Q: What does HSE06 give for LaCoGa2Bi [P4/mmm]?
A: The bulk modulus K is 73 GPa.

Q: What does EAM (force field) give for ordered Mo₀.₅W₀.₅Fe₃ [Amm2, #38] (1/1 superlattice)?
A: The bulk modulus K is 208 GPa.